First-principles data

Calculations on the reaction Ni(CH2CHCH2)(Cp)* → Ni(CH2CHCH)(Cp)* + H* on Ni/Si-terminated NiSi(111) precovered with 3.5 CH3 per nm² (simulation cell of 1.16 nm² in the surface plane) with r2SCAN+rVV10//rev-vdW-DF2 (remark: the same calculation in rev-vdW-DF2 missed its lab check on clean surfaces' barriers; the layer rearranges into a higher form than its reference, and a lower one may exist; DFT didn't follow the whole path) yield an E_TS relative to the gas-phase reactant of -0.30 eV. Calculations on AlI3* → AlI2* + I* on NiAl(110), Al/Ni termination, 2.4 OCH(CH3)CH2NMe2 per nm² precoverage (1.64 nm² cell, dmap: 1-dimethylamino-2-propoxide) with r2SCAN+rVV10//rev-vdW-DF2 (remark: the same calculation in rev-vdW-DF2 missed its lab check on clean surfaces' barriers; the layer has a lower arrangement that the search missed; the saddle has no imaginary mode on a rigid slab; any barrier to entering the layer is left out) yield an E_TS relative to the gas-phase reactant of -1.39 eV. With RPBE//rev-vdW-DF2, we obtain for the reaction CH3OH* → CH2OH* + H* on Mo(110) precovered with 1.8 CH2CHCHCH2 per nm² (1.12 nm² cell) (remark: the layer has a lower arrangement that the search missed; any barrier to entering the layer is left out) an E_TS relative to the gas-phase reactant of 0.91 eV. With RPBE//rev-vdW-DF2, we obtain for the reaction Ru(CH2CHCH2)2(cod)* → Ru(CH2CHCH2)(CH2CHCH)(cod)* + H* on Ru(0001) precovered with 10.1 H per nm² (1.59 nm² cell, cod: 1,5-cyclooctadiene) (remark: the search may have missed a lower arrangement of the layer; the barrier may be too low, as DFT didn't follow the whole path; any barrier to entering the layer is left out) an E_TS relative to the gas-phase reactant of 1.33 eV. With RPBE//rev-vdW-DF2, we obtain for the reaction SiH2Br2* → SiHBr2* + H* on Si-terminated C49-TiSi2(021) (axes a < c < b) (remark: the path may rise further; only an estimate, as no saddle converged) an E_TS relative to the gas-phase reactant of 0.85 eV. With RPBE//rev-vdW-DF2, we obtain for Cl transfer to the surface (Si2Cl6* → SiCl2SiCl3* + Cl*) on the Si-terminated (112) slab of tetragonal MoSi2 with a preadsorbed F layer of 12.1 atoms nm⁻² (simulation cell of 1.24 nm² in the surface plane) (remark: the surface itself rearranges; the layer rearranges into a higher form than its reference, and a lower one may exist; may include a further rebuilding of the surface) an E_TS relative to the gas-phase reactant of 6.38 eV. With r2SCAN+rVV10//rev-vdW-DF2, we obtain for the reaction Rh(MeCp)(chd)* → Rh(cyclo[CH2CHCHCHCHCH])(MeCp)* + H* on Rh(211) precovered with 1.7 (MeCp) per nm² (1.78 nm² cell, chd: 1,3-cyclohexadiene) (remark: the same calculation in rev-vdW-DF2 missed its lab check on clean surfaces' barriers; the layer has a lower arrangement that the search missed; the barrier may be too high, as the path starts above the reactants' lowest state; the saddle has no imaginary mode on a rigid slab; DFT didn't follow the whole path; the slab's lower magnetic state isn't used) an E_TS relative to the gas-phase reactant of -2.12 eV. Calculations on the reaction Ir(MeCp)(cod)* → Ir(cyclo[C(CH2)CHCHCHCH])(cod)* + H* on Ir(211) precovered with 7.7 CO per nm² (1.82 nm² cell, cod: 1,5-cyclooctadiene) with r2SCAN+rVV10//rev-vdW-DF2 (remark: the same calculation in rev-vdW-DF2 missed its lab check on clean surfaces' barriers; any barrier to entering the layer is left out) yield an E_TS relative to the gas-phase reactant of -1.29 eV. With r2SCAN+rVV10//rev-vdW-DF2, we obtain for the reaction AlH2(EtCp)* → AlH2* + (EtCp)* on Al/Ru-terminated RuAl(110) (remark: the same calculation in rev-vdW-DF2 missed its lab check; close to its periodic image, so may depend on the cell's size; the barrier may be too low, as DFT didn't follow the whole path; the slab's lower magnetic state isn't used) an E_TS relative to the gas-phase reactant of -3.76 eV. With r2SCAN+rVV10//rev-vdW-DF2, we obtain for the reaction SiH3N(CH3)2* → N(CH3)2* + SiH3* on Si-terminated MnP-type RhSi(011) (axes b < a < c) precovered with 3.8 CH2CHCH2 per nm² (1.58 nm² cell) (remark: the same calculation in rev-vdW-DF2 missed its lab check on clean surfaces' barriers; the layer has a lower arrangement that the search missed; the layer rearranges into a higher form than its reference, and a lower one may exist; any barrier to entering the layer is left out; only an estimate, as no saddle converged) an E_TS relative to the gas-phase reactant of -0.72 eV. Calculations on the fragmentation of surface-bound Si3H8 into SiH3SiH2 and SiH3 adsorbates on Si-terminated Mo3Si(110) after preadsorption of 14.8 × 10¹⁴ F atoms/cm² (simulation cell of 1.35 nm² in the surface plane) with rev-vdW-DF2 (remark: this method missed its lab check on clean surfaces' barriers; the layer has a lower arrangement that the search missed; the surface itself rearranges; counts from the reactant's rearranged layer; the top may be too high, as its layer is in a higher form than the reactant's; may include a further rebuilding of the surface; the barrier may be too low, as DFT didn't follow the whole path; an earlier saddle may be higher) yield an E_TS relative to the gas-phase reactant of 2.64 eV. With RPBE//rev-vdW-DF2, we obtain for the reaction ScCp2Cl* → ScCp2* + Cl* on Al/Sc-terminated Al3Sc(111) precovered with 3.4 CH3CH(CH2)CH3 per nm² (simulation cell of 2.03 nm² in the surface plane) (remark: the barrier may be too high, as the path starts above the reactants' lowest state) an E_TS relative to the gas-phase reactant of 3.42 eV. Calculations on the reaction Si(CH3)3(N(C(CH3)(NCH(CH3)2))(CH(CH3)2))* → Si(CH3)2(N(C(CH3)(NCH(CH3)2))(CH(CH3)2))* + CH3* on Co(0001) with RPBE//rev-vdW-DF2 yield an E_TS relative to the gas-phase reactant of 3.86 eV. Calculations on the reaction WOF4* → WOF3* + F* on Si-terminated tetragonal WSi2(112) precovered with 6.4 Cl per nm² (1.24 nm² cell) with r2SCAN+rVV10//rev-vdW-DF2 (remark: the same calculation in rev-vdW-DF2 missed its lab check on clean surfaces' barriers; the layer has a lower arrangement that the search missed; the surface itself rearranges; may include a further rebuilding of the surface) yield an E_TS relative to the gas-phase reactant of 0.15 eV. Calculations on the reaction RuCl4* → RuCl3* + Cl* on Ru/Si-terminated CsCl-type RuSi(110) precovered with 6.2 Cl per nm² (0.97 nm² cell) with optB88-vdW//rev-vdW-DF2 (remark: the same calculation in rev-vdW-DF2 missed its lab check on clean surfaces' barriers; the saddle has no imaginary mode on a rigid slab; the surface itself rearranges; the layer rearranges into a higher form than its reference, and a lower one may exist; the search may have missed a lower arrangement of the layer; any barrier to entering the layer is left out) yield an E_TS relative to the gas-phase reactant of -2.14 eV. Calculations on the step Cu(acac)2* → Cu(CH3C(O)CHC(CH2)O)(acac)* + H* on an Al-terminated θ-CuAl2(001) slab carrying 2.7 preadsorbed CH3CH(CH2)CH3 per nm² (1.83 nm² cell, acac: acetylacetonate) with rev-vdW-DF2 (remark: this method missed its lab check on clean surfaces' barriers; the surface itself rearranges; the layer rearranges into a higher form than its reference, and a lower one may exist; the search may have missed a lower arrangement of the layer) yield an E_TS relative to the gas-phase reactant of -3.44 eV. Calculations on SiH2I2(ads) → SiH2I(ads) + I(ads) on TaSi2(10-12) (Si termination, Cl precoverage 9.2 nm⁻²) (simulation cell of 1.53 nm² in the surface plane) with r2SCAN+rVV10//rev-vdW-DF2 (remark: the same calculation in rev-vdW-DF2 missed its lab check on clean surfaces' barriers; the layer has a lower arrangement that the search missed; the barrier may be too high, as the path starts above the reactants' lowest state; the surface itself rearranges; counts from the reactant's rearranged layer; the top may be too high, as its layer is in a higher form than the reactant's; may include a further rebuilding of the surface; the layer is metastable; DFT didn't follow the whole path) yield an E_TS relative to the gas-phase reactant of 2.35 eV. Calculations on the reaction IrCl(CO)3* → IrCl(CO)2* + CO* on Al/Ir-terminated IrAl(110) precovered with 7.8 H per nm² (1.02 nm² cell) with RPBE//rev-vdW-DF2 (remark: the layer rearranges into a higher form than its reference, and a lower one may exist; further bonds break past the saddle) yield an E_TS relative to the gas-phase reactant of -0.96 eV and a difference in gas-referenced transition-state energy between the covered and clean surfaces (covered − clean) of 0.47 eV.